First-principles data

r2SCAN meta-GGA run on SnAl₃Ni₁₂ in P4/mmm, tetragonal finished: ΔE_f = -0.34 eV atom⁻¹
r2SCAN meta-GGA run on In₂PtRh₃Y₂ in P3m1, trigonal finished: ΔE_f = -0.78 eV atom⁻¹